| crystal | system | functional | remark | s-channel spin population in the atom's projector augmented-wave sphere [electrons] | p-orbital spin population in the atom's PAW sphere [electrons] |
|---|---|---|---|---|---|
| InGaZnO4 (amorphous, low density, 4.75 g/cm³) | O atom (neighbours In at 2.14 Å (which has 5 O), Zn at 2.16 Å (4 O), In at 2.23 Å (5 O), In at 2.28 Å (5 O); 2.33 Å from the defect) at interstitial H (charge 0; as H on metal; nearest metals Zn at 1.7 Å, In at 2.6 Å, In at 2.8 Å, In at 3.0 Å and Ga at 3.2 Å) | r²SCAN | a learned potential made the glass; the structure isn't a minimum in HSE06; this form is never the stable one in HSE06 | 0.004 | 0.076 |